| Formula | Space group | Method | Result |
|---|---|---|---|
| Mg₄P₆N₁₂Te | I4̄3m | GW (G0W0@r2SCAN) | calculated band gap 7.01 eV |
| Mg14MnFeO16 | Pmmm | r²SCAN | avg. spin mag. moment per Mn (own + induced) 4.91 Bohr magnetons; avg. spin mag. moment per Fe (own + induced) 3.91 Bohr magnetons |